{"formula": "orthorhombic Zr2CuSi4", "sg": "Cmcm, orthorhombic", "case": "(001) surface, 7.3 Å film", "xc": "LDA", "work function Φ [eV]": 4.60}
{"formula": "KRbCdCl2Br2", "sg": "Cmcm", "xc": "vdW-DF-cx", "remark": "doubtful: it includes the strain energy of another functional's geometry", "energy relative to the composition-weighted average of Rb2CdCl2Br2 and K2CdCl2Br2 in their I4/mmm forms [meV atom⁻¹]": 1.100}